DFT results

## Ba<sub>2</sub>Mg<sub>3</sub>Pt<sub>2</sub> (space group C2/m), (110) facet, 12.0 Å film
BEEF-vdW results
remark: doubtful: it includes the strain energy of another functional's geometry
surface energy: 0.75 J/m2

## trirutile WV<sub>2</sub>O<sub>6</sub>, substitutional As on the vanadium site, 1 in 8
HSEsol results
density of states within about 0.4 eV of the Fermi level: 0.001 states/eV per atom
net spin moment of the cell: 14 μB
largest spin moment on one atom: 1.656 μB

## Cu4 La1 Sc1 (space group #191)
r²SCAN+rVV10 results
density of states within about 0.2 eV of the Fermi level: 0.684 states/eV per atom

## Ba<sub>4</sub>GeTeI<sub>2</sub> (space group P2/m), substitutional Si on the Ge site, 1 in 4
hybrid DFT (HSE06) results
calculated widest gap near the Fermi level: 0.426 eV
calculated gap between filled and empty levels: 0.426 eV

## CaPd2Sn, (001) film, about 11 Å thick (on the ordered crystal's own axes)
DFT (PBEsol) results
work function: 2.97 eV

## V<sub>3</sub>Ni (space group Pm-3n), substitutional Sb on the Ni site, 25% Sb
DFT (r2SCAN) results
density of states within about 0.4 eV of the Fermi level: 1.346 states/eV per atom

## Zr<sub>5</sub>InPb<sub>3</sub> (space group P6<sub>3</sub>/mcm), substitutional Cd on the In site, 1 in 4
PET-OMat-S (machine-learned potential) results
substitution energy: 0.34 eV

## Mg<sub>4</sub>Zr<sub>4</sub>Pd<sub>3</sub>Pt<sub>5</sub> (space group Cm)
DFT (r2SCAN) results
density of states within about 0.4 eV of the Fermi level: 0.546 states/eV per atom
energy of mixing from MgZrPd2 and MgZrPt2 in the P63/mmc structure: -17.08 meV/atom

## Sr<sub>2</sub>MgAu<sub>4</sub>Ge<sub>3</sub> (space group C222)
hybrid DFT (HSE06) results
density of states within about 0.4 eV of the Fermi level: 0.341 states/eV per atom

## Pt12PdIn3 (space group P4/mmm), neutral In vacancy (site 1 of 2), 32-atom cell
DFT (PBEsol) results
density of states within about 0.4 eV of the Fermi level: 0.918 states/eV per atom

## In3GaAlSb5 (space group Imm2), neutral Sb vacancy (site 4 of 5), 30-atom cell
MS-PBEl results
calculated widest gap near the Fermi level: 0.231 eV
calculated gap between filled and empty levels: 0.000 eV

## CaFeCoC<sub>2</sub> (space group I-4m2), substitutional Sr on the Ca site, 1 in 5
TM results
density of states within about 0.4 eV of the Fermi level: 0.427 states/eV per atom

## ZrCoPt<sub>2</sub> (space group I4/mmm)
DFT (PBEsol) results
density of states within about 0.4 eV of the Fermi level: 0.749 states/eV per atom
spin polarisation near the Fermi level: -51.04 %
largest spin moment on one atom: 1.407 μB

## Ti4FeZn (space group P4/mmm)
OFR2 results
density of states within about 0.2 eV of the Fermi level: 0.644 states/eV per atom

## AgTlO<sub>2</sub> (space group R-3m)
SevenNet-0 (machine-learned potential) results
volume: 17.1 Å³/atom

## A15 Nb3Sn (space group Pm-3n)
hybrid DFT (HSE06) results
density of states within about 0.4 eV of the Fermi level: 0.969 states/eV per atom